{"formula": "Ba2RhH4", "sg": "I4/mmm", "xc": "DFT (r2SCAN)", "crystal density [g cm⁻³]": 5.05, "signed distance to the hull of all other phases (positive above) [meV/atom]": -14, "cohesive energy Ec [eV per atom]": 3.32, "density of states at the Fermi level [per eV per atom]": 0.32}
{"formula": "calcium hydride bromide", "sg": "P4/nmm, No. 129", "observed": "density = 3.41 g/cm³ (PbFCl type)", "xc": "r²SCAN+rVV10", "crystal density [g cm⁻³]": 3.47, "signed distance to the hull of all other phases (positive above) [meV/atom]": -42, "cohesive energy Ec [eV per atom]": 3.56}
{"formula": "cubic BaZrO3", "sg": "Pm-3m", "observed": "density = 6.26 g/cm³ (pycnometry)", "xc": "r²SCAN+rVV10", "crystal density [g cm⁻³]": 6.23, "signed distance to the hull of all other phases (positive above) [meV/atom]": -54, "cohesive energy Ec [eV per atom]": 7.02}
{"formula": "Ba4Bi3", "sg": "I-43d, No. 220", "xc": "r²SCAN+rVV10", "crystal density [g cm⁻³]": 6.57, "signed distance to the hull of all other phases (positive above) [meV/atom]": 22, "cohesive energy Ec [eV per atom]": 3.53, "density of states at the Fermi level [per eV per atom]": 1.05}